Calculated properties

| Crystal | Symmetry | Case | Method | Specific surface energy [J/m^2] |
|---|---|---|---|---|
| Ag6AlF12 | R-3 | (0001) surface | DFT (r2SCAN) | 0.22 |